Calculated properties

Compound	Case	Functional	Remark	Shortest Hf(adsorbate)-O(surface) bond length [Å]	Minimum H-bond length, surface O-H···Br (H···acceptor distance) [Å]	Largest change in d(Br–Hf) from the free to the adsorbed molecule [Å]
HfBr4 adsorbed on OH-terminated amorphous SiO2 (4.1 OH nm⁻²)	coverage 0.69 per nm², intact	r²SCAN+rVV10	distant slab atoms move, so it may depend on the cell's size; one small patch, and a learned potential made the glass; the surface is metastable, as it has a lower form	2.32	2.45	0.158